Computed values

Calculations on Ag1 Cu1 Ga2 S1 Se1 Te2 (space group P1) with r2SCAN meta-GGA yield a m_e* of 0.10 m0.
Calculations on Ag1 Au1 Cl4 Zn1 (space group I-4) with r2SCAN meta-GGA yield a m_e* of 0.37 m0.
With r2SCAN meta-GGA, we obtain for Ag1 Cu1 Ge1 Hg1 S4 (space group I-4) (remark: doubtful: the gap is so narrow that the bands may be inverted) a m_e* of 0.07 m0.
Calculations on Ag1 Br3 Fr2 I3 Lu1 (space group Fmm2) with r2SCAN meta-GGA yield a m_e* of 0.27 m0.
Calculations on O3 Ti1 (space group Cmcm) with MVS (remark: doubtful) yield a m_e* of 3.09 m0.
Calculations on Al1 Cd1 P1 S1 (space group R3m) with DFT (PBEsol) yield a m_e* of 0.17 m0.
Calculations on SnPb5S2Te4 (space group Cm) with DFT (PBEsol) (remark: doubtful) yield a m_e* of 0.13 m0.
With r2SCAN meta-GGA, we obtain for Zn3CdBi2P2N8 (space group P1) a m_e* of 0.52 m0.
Calculations on Ge3 Se4 Sn1 (space group Cm) with rVV10 yield a m_e* of 0.24 m0.
With DFT (PBEsol), we obtain for Cd1 Pb6 S1 Te6 (space group R3m) a m_e* of 0.15 m0.
With HISS, we obtain for Cs4 K2 Rb2 S3 Se1 (space group Fmm2) a m_e* of 0.36 m0.
With WC, we obtain for Al1 H1 O3 Sr2 (space group I4mm) a m_e* of 1.52 m0.